Simulation summary

crystalline Mo3NbC4 on amorphous HfO2 with 2 O/nm² between them / r²SCAN (remark: a learned potential made the glass; this method failed its lab check) / effective work function: 4.087 eV
P6/mmm LaCu2(0001) on Fm-3m TaN(100) / r2SCAN+rVV10 / interfacial work of separation: 2.20 J/m² / minimum atom–atom distance between film and substrate: 2.11 Å / contact potential difference Φ(LaCu2) − Φ(TaN): 1.24 eV
Zr3Te(110) deposited on SrTiO3(100) / r2SCAN+rVV10 (remark: this method failed a lab check: work of separation) / interfacial work of separation: 3.08 J/m²
In0.25Al0.75P0.4375Sb0.5625/Zn0.3125Cd0.6875S0.4375Se0.5625, pseudomorphic on In0.625Ga0.375As(110) / HSE06 + SOC / ΔE_v (In0.25Al0.75P0.4375Sb0.5625 relative to Zn0.3125Cd0.6875S0.4375Se0.5625): 1.211 eV / computed band gap E_g of In0.25Al0.75P0.4375Sb0.5625: 1.410 eV / computed band gap E_g of Zn0.3125Cd0.6875S0.4375Se0.5625: 1.758 eV
a-HfO2 with a RuTi metal gate / r²SCAN (remark: a learned potential made the glass) / Φ_m,vac (separated metal slab): 3.739 eV / unrelaxed work of adhesion: 3.138 J/m²
Bi(0001)/1L-GaS / r2SCAN+rVV10 / rigid work of separation: 0.218 J/m² / interfacial spacing: 3.458 Å / work function Φ of the contact: 4.027 eV / vacuum level shift on adding the 2D layer: -0.061 eV
V(110) on ZrO2(210) (polar orthorhombic hafnia structure) / r2SCAN+rVV10 / interfacial separation: 1.32 Å
ZrSi2 on diamond(001) / r²SCAN / interfacial energy: 3.26 J/m²
In0.1875Ga0.8125As0.75Sb0.25/In0.0625Ga0.9375As, pseudomorphic on GaAs(001) / HSE06 + SOC / ΔE_c (In0.0625Ga0.9375As relative to In0.1875Ga0.8125As0.75Sb0.25): 0.036 eV / ΔE_v (In0.1875Ga0.8125As0.75Sb0.25 relative to In0.0625Ga0.9375As): 0.430 eV / computed band gap E_g of In0.1875Ga0.8125As0.75Sb0.25: 0.726 eV / computed band gap E_g of In0.0625Ga0.9375As: 1.191 eV
HoS(100) deposited on BaH2(100) / r2SCAN+rVV10 (remark: this method failed a lab check: work of separation) / interfacial work of separation: 0.90 J/m²
ZrCoBi(110) deposited on Sr3BiN(110) / r2SCAN+rVV10 / interfacial work of separation: 1.17 J/m² / minimum atom–atom distance between film and substrate: 1.95 Å / dipole potential step across the interface: 2.14 eV
film of RuO2(110) on tetragonal PbTiO3(100) / r2SCAN+rVV10 with HSE06 band edges (remark: this method failed a lab check: a barrier's change between two metals on one substrate) / Schottky barrier height for electrons: 1.58 eV / Schottky barrier height for holes: 1.28 eV